We ran DD-PBE0 on r2SCAN geometries on amorphous SiO2 (densified) containing one interstitial In atom (charge +2, Fermi level at mid-gap, mean over cells' lowest sites) (remark: not checked against measurements; the glass is a bond-switching model) and found that its solution energy relative to a free indium atom is 0.37 eV.
When the aqueous conversion of [Zn(CH2N5)2(OH)(H2O)]⁻ (distorted tetrahedral, singlet, ligand bound by 2 ring N) to [Zn(CH2N5)2(OH)]⁻ (trigonal planar, singlet, ligand bound by 2 ring N) (balanced by liquid water; ligand, in any protonation state: 5-aminotetrazolate) is calculated with PBE0-D3(BJ)/SMD//B3LYP-D4 with no outer waters (remark: not checked against measurements), the Gibbs energy change under standard-state conditions at 25 °C is 13.1 kJ/mol.
When an O atom (bonded to 2 Ga and 1 Zn; 3.61 Å from the defect) at interstitial H (charge -1; as a hydroxyl; nearest metals Zn at 2.5 Å, Ga at 2.5 Å, Ga at 2.6 Å, Ga at 2.6 Å and Ga at 2.8 Å) in amorphous ternary oxide containing gallium and zinc in a mole ratio of 5 to 1 is calculated with DFT (r2SCAN) (remark: such values missed their lab check; a learned potential made the glass; metals trap two of the electrons), the electric quadrupole coupling constant C_Q of the O-17 nucleus is 5.65 MHz and the quadrupole asymmetry parameter η is 0.38.
When the reaction Ni(cyclo[C(CHCH3)CHCHCHCH])* → Ni* + cyclo[C(CHCH3)CHCHCHCH]* on Ni-terminated δ-Ni2Si(100) (axes b < a < c) precovered with 15.3 Si per nm² (1.05 nm² cell) is calculated with optB88-vdW//rev-vdW-DF2 (remark: the same calculation in rev-vdW-DF2 missed its lab check on clean surfaces' barriers; the saddle has no imaginary mode on a rigid slab; DFT didn't follow the whole path; the saddle is mainly another motion than the bond's breaking), the forward barrier Ea,fwd, referenced to the adsorbed reactant is 0.84 eV and the activation energy of the reverse reaction from the separately adsorbed products is 0.61 eV.
When a complex of B incorporated on the Ga sublattice and P incorporated on the N sublattice (BGa–PN) in α-gallium mononitride (charge +1, spin 1/2, about Cs symmetry, nucleus: Ga with 4 N at 1.93 to 2.00 Å, 4.37 Å from the atom with the most spin, mean of 2 alike) is calculated with hybrid DFT (HSE06) (remark: this charge is never the stable one; the isotropic part lacks core polarization), the isotropic hyperfine parameter a(⁶⁹Ga) is -21.6 MHz and the dipolar hyperfine coupling T(⁶⁹Ga) (A∥ = A_iso + 2T) is 2.61 MHz.
When Si–C bond scission in Si(OSiH3)2(OH)–CH3 (low-k SiCOH cluster model) by HF together with H3O⁺ in water (3 further explicit waters, etchant at 1 mol/L, its parts already together, associative path) is calculated with ωB97M-V/C-PCM//B3LYP-D4 (remark: this method missed its lab check), the relative Gibbs energy of the pre-reactive complex (25 °C, separated reactants as zero) is 24.0 kJ/mol, the Gibbs free energy of the first transition state (Si-F bond formation and 3 H transfers) relative to the separated reactants at 25 °C is 72.7 kJ/mol, the G_rel of the intermediate (adduct, 25 °C, separated reactants as reference) is 41.6 kJ/mol, the free energy of the second transition state (Si–C bond breaking, 2 hydrogen transfers) with respect to the isolated reactants at 25 °C is 164.9 kJ/mol and the ΔGPC relative to isolated reactants (T = 25 °C) is -80.7 kJ/mol.
When a C atom (bonded to 3 H and C) of intact adsorbed acetic acid on clean Cu2O(111) slab (coverage 0.81 per nm²) is calculated with r2SCAN+rVV10 (remark: another termination may be more stable; the surface is metastable, as it has a lower form; includes a rearrangement of the slab), the C–H bond length is 1.09 Å, the bonded C–C distance is 1.49 Å and the z coordinate relative to the highest non-hydrogen atom of the slab without adsorbate is 3.6 Å.
When an O atom (bonded to 1 In, 1 Ga and 1 Zn at 1.84 to 2.13 Å) in amorphous oxide with a metal composition of In:Ga:Zn = 1:2:1 (defect-free, quenched sample 5) is calculated with HSE06 on r2SCAN geometries (remark: such values missed their lab check; a learned potential made the glass), the electric quadrupole coupling constant C_Q of the O-17 nucleus is 4.88 MHz.
When a Cl atom (bonded to Ga, and to Ni of the surface) of intact adsorbed GaCl3 on clean (010) face of orthorhombic NiSi (Pnma, shortest axis b) (coverage 0.89 per nm²) is calculated with PBEsol ΔSCF on r2SCAN+rVV10 geometries (remark: its lab check passed, but had no case like this; the thin slab distorts; the surface is metastable, as it has a lower form; partly dissociated, with a bond stretched by over 18%; at best metastable, as a reacted form is lower), the Cl 2p3/2 BE (vs. EF, one-point calibration to experiment) is 198.60 eV.
When a surface Ge atom (bonded to 3 Ge, and to C of the adsorbate; 0.4 Å below the adsorbate-free surface's top heavy atom; one of 2 alike) beside the adsorbed product of the step AlMe2* → AlMe* + Me* (earlier: AlMe3 monomer dissociates at its bond to Me) on adsorbate-free Ge(100) with buckled Ge-Ge dimers in a p(2×2) arrangement (coverage 0.78 per nm²) is calculated with PBEsol ΔSCF on r2SCAN+rVV10 geometries (remark: its lab check passed, but had no case like this; a 3p hole stands in for the 3d one; the product may have lower forms), the Ge 3d5/2 BE (vs. E_vac of the adsorbate-free surface, one-point calibration to experiment) is 33.82 eV and the EB(Ge 3d5/2) − EB(substrate Ge 3d5/2) is 0.00 eV.
We ran rev-vdW-DF2 on the band of the symmetric N-C stretch of CH3 bonded to N (one mode per cell) at the reacting site before the step O-H* + O-SiMe2(NMe2)* → (O)2SiMe2* + HNMe2 (earlier: SiMe2(NMe2)2 binds at O-H and loses NMe2 as HNMe2) on OH-terminated amorphous SiO2 (4.1 OH nm⁻²) (1.5 nm² cell) (remark: such values missed their lab check in r2SCAN+rVV10; one small patch, and a learned potential made the glass) and found that its harmonic frequency is 936 1/cm.
We ran harmonic transition-state theory on optB88-vdW//rev-vdW-DF2 on the elementary step IrF6* → IrF5* + F* on NH-covered Ir(211) with 7.3 preadsorbed NH per nm² (1.09 nm² cell) (remark: the same calculation in rev-vdW-DF2 missed its lab check on clean surfaces' barriers; includes a transfer of charge that depends on the cell, and is probably overstated; the layer rearranges into a higher form than its reference, and a lower one may exist; may be too fast, as any rise to the separated fragments isn't counted) and found that its lg(k_fwd/s⁻¹) at 200 °C is 2.8, its lg(k_fwd/s⁻¹) at 300 °C is 4.3 and its lg(k_fwd/s⁻¹) at 400 °C is 5.5.
When Ta(NMe2)5 adsorbed on bare Ti(0001) (coverage 0.84 per nm², reacted: split into TaC8H25N4 (on Ti), C2H4N (on Ti) and H (on Ti), 1 Ta-N and 2 C-H bonds opened and 1 Ta-H bond formed) is calculated with r2SCAN+rVV10 (remark: this method missed its lab check; the slab's magnetism is unchecked; the slab's magnetism is probably much exaggerated; other products may be lower), the adsorption energy of the reacted state relative to the gas-phase molecule (negative if exothermic) is -5.84 eV.
When a Cl atom (bonded to 3 Rh of the surface) of the adsorbed product of the step TaCl5 → TaCl4* + Cl* on bare Rh(111) slab (coverage 1.01 per nm²) is calculated with PBEsol ΔSCF on r2SCAN+rVV10 geometries (remark: not checked against measurements; the product may have lower forms), the ΔEB(Cl 2p3/2) + Φ(adsorbate-free surface), relative to the average over 5 Cl bonded to Ta in gaseous TaCl5 is -2.02 eV.
When the gas-phase protolysis Pt(CH3)2CpI + HI → Pt(CH3)CpI2 + CH4 is calculated with ωB97X-D3(BJ), the ΔrS(298 K, 1 bar) is -12.5 J/(mol K) and the ZPE contribution to the enthalpy of reaction is 8.0 kJ/mol.
We ran DD-PBE0 on F on O's site in amorphous In-Ga-Zn oxide (In:Ga:Zn = 1:3:6) (at an O site originally bonded to Ga at 1.82 Å, Ga at 1.83 Å, Zn at 1.98 Å) (remark: a learned potential made the glass; not checked against measurements; one site in one model) and found that its Fermi level, counted upwards from the conduction band minimum, at which the ion takes two electrons and parts into a neutral O vacancy and a distant ion (charge +1) is -0.47 eV.
When a rutile TiO2 supercell (16 formula units) with 1 Ga and 1 Sb substituting for Ti atoms (lowest arrangement found, stress-free, space group Fmm2) is calculated with r2SCAN+rVV10 (remark: not checked against measurements), the mean titanium–ligand distance is 1.954 Å, the shortest Ti bond length is 1.880 Å, the ECN of Ti is 6, the maximum Ti displacement from the ideal position is 0.10 Å, the mean antimony–ligand distance is 1.975 Å and the shortest Sb bond length is 1.970 Å.
When the ligand transfer F* + HI → I* + HF, which hands I to the added Al atom (originally bonded to 5 F) on defective α-AlF3(01-12) surface with one AlF3 added as an ad-unit (1.92 nm² cell) is calculated with transition-state theory on HSE06-D3(BJ)//r2SCAN+rVV10 (remark: r2SCAN+rVV10 missed its lab check on barriers; the barrier may be largely the molecule's release from another site), the log10 r (r in s⁻¹ per free site) from the gas phase at 1 Torr, 150 °C is -6.4, the log10 r (r in s⁻¹ per free site) from the gas phase at 1 Torr, 250 °C is -4.7, the log10 r (r in s⁻¹ per free site) from the gas phase at 1 Torr, 350 °C is -3.6, the log10 of the rate coefficient in s⁻¹ for crossing the activation barrier from the adsorbed state, 150 °C is -5.2, the log10 of the rate coefficient in s⁻¹ for crossing the activation barrier from the adsorbed state, 250 °C is -1.8 and the log10 of the rate coefficient in s⁻¹ for crossing the activation barrier from the adsorbed state, 350 °C is 0.5.
When an ordinary Si-O bond near the interface of HfSiO4 with Si(001) (0.1 Å into the Si from interface 1, the upper (001) face of Si against HfSiO4, total charge 0, reaction: among the atoms of Si-O + H2O, a step that breaks O-H and forms Si-O and O-H) is calculated with r2SCAN+rVV10 (remark: one path at one site in one model; not checked against measurements), the energy change of the reaction (products minus reactants) is 1.24 eV.
We ran r2SCAN + Landauer transport on Mg at the Σ3 CSL twist boundary on the (110) plane of bcc Mo (substituting for Mo, 1.19 solute atoms per nm²) (remark: this method missed its lab check on pure metals' clean boundaries; the solute hardly binds there; the solute's site lies off the boundary plane; may not be converged) and found that its additional specific resistance due to the solute is 0.128 fΩ m², its RA product is 0.888 fΩ m², its average electron reflection coefficient is 50.7 % and its area-normalized Landauer conductance is 0.5707 ×10¹⁵ S/m².
When an In atom (neighbours O at 2.12, 2.13, 2.17, 2.17, 2.19 and 2.61 Å; nearest metal Ga at 3.04 Å; 4.5 Å from the defect) at an O vacancy with one H 2.0 Å away (charge 0; as H on metal; the missing O was bonded to 1 In, 1 Ga and 1 Zn; the metals nearest to the vacant site are Ga at 1.7 Å, In at 2.3 Å, Zn at 2.6 Å, Zn at 2.9 Å and Ga at 3.4 Å) in amorphous In-Ga-Zn oxide (In:Ga:Zn = 2:1:1) is calculated with DFT (r2SCAN) (remark: a learned potential made the glass; this form is never the stable one in HSE06), the s-orbital spin population in the atom's PAW sphere is 0.001 electrons, the spin-up minus spin-down p occupancy of the atom's PAW sphere is 0.000 electrons and the d-orbital spin population in the atom's PAW sphere is 0.000 electrons.
When the vapor-phase oxidative insertion of the acetylacetonate complex Rh(acac) into HF yielding RhH(acac)F (acac: acetylacetonate) is calculated with ωB97X-D3(BJ) (remark: a ground state's spin is unsure), the Hirshfeld charge of Rh in the first reactant is 0.36 e.
When an ordered alloy with nickel at a site fraction x = 1/16 on the ruthenium sublattice of elemental ruthenium [P63/mmc] (neutral Ru15Ni cell of symmetry P-6m2) is calculated with DFT (r2SCAN) (remark: good to about 1 Å³), the volume change per Ni atom relative to the pure host is -2.4 Å³.
We ran hybrid DFT (HSE06) on an added O atom (bonded to 1 H at 0.97 Å and 2 Ga at 1.99 to 2.01 Å; 0.6 Å into the amorphous SiO2 from the interface at the Ga face (0001) of GaN) at a Ga dangling bond (backed by three N) with added OH (charge 0; 0.4 Å into the amorphous SiO2 from the interface at the Ga face (0001) of GaN) in a stack of SiO2 on the polar planes of GaN (remark: one small model of the interface) and found that its oxygen partial atomic charge (IAO scheme, ground state) is -0.70 e.
We ran DFT (r2SCAN) on Mg replacing Si at a full screw dislocation in carborundum [F-43m] (Burgers vector 1/2⟨110⟩, line along ⟨110⟩, core structure: glide set, reconstructed with a double period, one defect per 12.3 Å of line) and found that its dNN(Mg), bulk, q = -1 is 2.06 Å, its Löwdin partial charge of Mg in the bulk for the -1 charge state is 1.55 e and its Hirshfeld moment on the Mg atom in the bulk crystal (q = -1) is 0.06 μB.
When a vacancy of Si in ZrSiO4 [I41/amd] (net spin 0 μB at charge -2 and 1 μB at charge -3, in a metastable form at charge -3) is calculated with HISS (remark: one charge is never the lowest (negative U); this method missed its lab check), the E(3-/2-) - E_VBM is 6.47 eV and the E_CBM - E(3-/2-) is 0.94 eV.
When Sn(NMe2)4 adsorbed on hydroxylated bixbyite In2O3(111), with 3.4 bridging OH per nm² (coverage 0.56 per nm², intact) is calculated with RPBE-D3//r2SCAN+rVV10 (remark: not checked against measurements; a bond of the surface opens), the adsorption energy, negative when adsorption is favourable is -1.50 eV.
When La on Hf's site in HfO2 [Pca21] (charge +1, spin 1, about C1 symmetry, nucleus: O with 1 O at 2.08 Å, 2 Hf at 2.10 to 2.11 Å and 1 La at 2.31 Å, 5.23 Å from the atom with the most spin) is calculated with PBEsol on HSE06 geometries (remark: a lower, rearranged state exists; the defect's images may have set the spin's place; the electron may be partly the host's own), the ¹⁷O A_iso is -17.9 MHz, the A_dip(¹⁷O) (A∥ = A_iso + 2A_dip) is -34.8 MHz, the ¹⁷O quadrupole coupling constant is -6.62 MHz and the spin density integrated over the atom's Voronoi cell is 0.436 electrons.
We ran PBEsol on HSE06 geometries on Ca on Ga's site next to Zr on Ga's site in β-Ga2O3 [C2/m] (charge +1, spin 1/2, on the Ga site with 6 O at a mean 2.00 Å and the Ga site with 6 O at a mean 2.00 Å, about C1 symmetry, nucleus: Ga with 6 O at 1.93 to 2.07 Å, 2.07 Å from the atom with the most spin) (remark: the isotropic part lacks core polarization) and found that its isotropic hyperfine parameter a(⁶⁹Ga) is -36.6 MHz and its dipolar hyperfine coupling T(⁶⁹Ga) (A∥ = A_iso + 2T) is -0.34 MHz.
We ran DFT (r2SCAN) on a complex of Al incorporated on the Zn sublattice and Cu incorporated on the Zn sublattice (AlZn–CuZn) in wurtzite zinc monoxide [P63mc] (in its lowest form at each charge) (remark: not checked against measurements) and found that its relaxation volume for q = +1, EF at the VBM is -1.8 Å³, its relaxation volume for q = +1, EF at the CBM is -0.2 Å³, its dE_f/dε_∥ ((001) biaxial strain, tension positive, charge state +1, EF = E_VBM) is 21 meV/%, its rate of change of the formation energy with uniaxial-stress tensile strain along [100], q = +1, Fermi energy at the valence band edge, lowest value over orientations is 1 meV/% and its max. dE_f/dε over orientations (uniaxial stress ∥ [100], tensile ε > 0, q = +1, EF = E_VBM) is 14 meV/%.
When hydrated OH⁻ cleaving the Ge-Ge bond of Ge(OGeH3)(GeH3)2-GeH3, a cluster model of Ge under its native oxide (3 further explicit waters, etchant at 1 mol/L, direct path with no adduct) is calculated with ωB97M-V/C-PCM//B3LYP-D4 (remark: this method missed its lab check; a structure keeps a stray imaginary mode), the G(intermediate) − G(separated reactants) at 25 °C (bond broken, new group on the center) is 55.6 kJ/mol.
When Zn on Al's site next to Zr on Al's site in alpha-Al2O3 [R-3c] (charge -1, spin 1/2, about C1 symmetry, nucleus: Al with 6 O at 1.85 to 2.01 Å, 3.52 Å from the atom with the most spin) is calculated with r2SCAN on HSE06 geometries, the ²⁷Al quadrupolar coupling constant is -5.55 MHz and the spin density integrated over the atom's Voronoi cell is 0.005 electrons.